compound	symmetry	system	theory	remark	result
hexagonal Ca2Cu2PAs	P-6m2	-	WC+SOC	-	density of states within about 0.2 eV of the Fermi level 0.155 states/eV per atom
orthorhombic Sc4NSe3	Cmmm	-	HSE06 hybrid DFT	-	density of states within about 0.2 eV of the Fermi level 0.360 states/eV per atom
orthorhombic SrNi2Si	Pmmn	-	r2SCAN meta-GGA	-	density of states within about 0.2 eV of the Fermi level 0.381 states/eV per atom
orthorhombic CaLaCu	Cmcm	-	HSE06 hybrid DFT	-	density of states within about 0.2 eV of the Fermi level 0.737 states/eV per atom
cubic MgHfAu2	Fm-3m	using the MgHfPd2 cell parameters	DFT (PBEsol)	-	density of states within about 0.2 eV of the Fermi level 0.451 states/eV per atom; mean Fermi velocity 6.739 10⁵ m/s
hexagonal Ta4TiN5	P-6m2	-	HISS	-	density of states within about 0.2 eV of the Fermi level 0.202 states/eV per atom
SrRhAs	P63/mmc	-	DFT-LDA	-	density of states within about 0.2 eV of the Fermi level 0.900 states/eV per atom
YRu2GeSi	I4mm	+3% biaxial strain in the (001) plane, other dimensions held	r2SCAN meta-GGA	doubtful: the average over energy may be far from the value at the Fermi level itself, and can even change the other way	density of states within about 0.2 eV of the Fermi level 0.433 states/eV per atom
tetragonal MgTaRh2	P4/mmm	-	OFR2	-	density of states within about 0.2 eV of the Fermi level 0.729 states/eV per atom; mean Fermi velocity 3.798 10⁵ m/s
Pd2Sn3	P-3m1	on the lattice of Pd2Ga3	WC	-	density of states within about 0.2 eV of the Fermi level 0.376 states/eV per atom
tetragonal In3GaBi4	P-4m2	-	r2SCAN meta-GGA	-	density of states within about 0.2 eV of the Fermi level 0.067 states/eV per atom
monoclinic Fe9Ge	C2/m	pressure: 20 GPa	DFT-LDA	-	density of states within about 0.2 eV of the Fermi level 0.951 states/eV per atom; spin polarisation near the Fermi level 3.24 %; largest spin moment on one atom 2.225 μB
rhombohedral Zr3O	R-3c	-	HSE06 hybrid DFT	-	density of states within about 0.2 eV of the Fermi level 0.256 states/eV per atom
CdNbNi2	P4/mmm	on the lattice of CdNbPt2	HSE06 hybrid DFT	-	density of states within about 0.2 eV of the Fermi level 0.554 states/eV per atom
cubic HfFe4Au	F-43m	-	HISS	-	density of states within about 0.2 eV of the Fermi level 0.368 states/eV per atom; spin polarisation near the Fermi level 15.22 %; largest spin moment on one atom 3.104 μB
rhombohedral SrCaPt3Zn	R3m	-	r2SCAN+SOC	-	density of states within about 0.2 eV of the Fermi level 0.280 states/eV per atom
rutile iridium oxide	-	-1% uniaxial deformation along [100]	OFR2	-	density of states within about 0.2 eV of the Fermi level 0.498 states/eV per atom; energy relative to the unstrained cell 0.308 meV/atom; uniaxial stress, positive in tension -0.838 GPa
orthorhombic Pt5GeSi3	Amm2	-	DFT-LDA	-	density of states within about 0.2 eV of the Fermi level 0.353 states/eV per atom
MgTiCuPt	F-43m	-	OFR2	-	density of states within about 0.2 eV of the Fermi level 0.760 states/eV per atom; mean Fermi velocity 3.328 10⁵ m/s
TiTe2	P63mc	-	rVV10	-	density of states within about 0.2 eV of the Fermi level 0.533 states/eV per atom
tetragonal NiCuAs	P4/nmm	-	r2SCAN meta-GGA	-	density of states within about 0.2 eV of the Fermi level 0.644 states/eV per atom; Drude plasma energy (mean over directions) 5.548 eV; Drude plasma energy (in the basal plane) 5.676 eV; Drude plasma energy (along c) 5.283 eV; resistivity times mean free path, ρλ (mean over directions) 8.278 10⁻¹⁶ Ω m²; resistivity times mean free path, ρλ (in the basal plane) 7.852 10⁻¹⁶ Ω m²
tetragonal V8Rh	I4/mmm	+1.2% uniaxial deformation along [001]	HSE06 hybrid DFT	-	density of states within about 0.2 eV of the Fermi level 0.779 states/eV per atom; energy relative to the unstrained cell 1.330 meV/atom; uniaxial stress, positive in tension 3.096 GPa
cubic CdO (cadmium oxide)	Fm-3m	(001)-plane biaxial strain: +2.4%	PBEsol+D3(BJ)	-	density of states within about 0.2 eV of the Fermi level 0.162 states/eV per atom; mean Fermi velocity 2.447 10⁵ m/s; energy relative to the unstrained cell 9.523 meV/atom; mean in-plane stress, positive in tension 4.786 GPa
HfTa2CN2	Immm	-	HSE06 hybrid DFT	-	density of states within about 0.2 eV of the Fermi level 0.225 states/eV per atom
Mo3Rh	Pm-3n	on the lattice of Nb3Rh	TM	-	density of states within about 0.2 eV of the Fermi level 1.499 states/eV per atom
rhombohedral SrAg4Sb2	R-3m	+3% uniaxial deformation along [11-20]	r2SCAN+SOC	-	density of states within about 0.2 eV of the Fermi level 0.110 states/eV per atom
tetragonal LiO (lithium peroxide)	P42/mmc	using the AgO cell parameters	WC	-	density of states within about 0.2 eV of the Fermi level 1.250 states/eV per atom; mean Fermi velocity 2.263 10⁵ m/s
tetragonal BaFe2Sb2	I4/mmm	-	HSE06 hybrid DFT	not the ground state	density of states within about 0.2 eV of the Fermi level 0.362 states/eV per atom; spin polarisation near the Fermi level -11.72 %; largest spin moment on one atom 3.075 μB
rhombohedral W2Mo3	R-3m	-	HSE06 hybrid DFT	-	density of states within about 0.2 eV of the Fermi level 0.393 states/eV per atom
orthorhombic TaPt2	Cmcm	+1.5% uniaxial deformation along [100]	AM05	-	density of states within about 0.2 eV of the Fermi level 0.470 states/eV per atom; energy relative to the unstrained cell 4.080 meV/atom; uniaxial stress, positive in tension 5.459 GPa
orthorhombic TiIrRhPt	Pmmm	-3% uniaxial deformation along [100]	WC+SOC	-	density of states within about 0.2 eV of the Fermi level 0.499 states/eV per atom; mean Fermi velocity 5.148 10⁵ m/s
CuZrSe2	P-3m1	-	HSE06 hybrid DFT	-	density of states within about 0.2 eV of the Fermi level 0.335 states/eV per atom; mean Fermi velocity 6.418 10⁵ m/s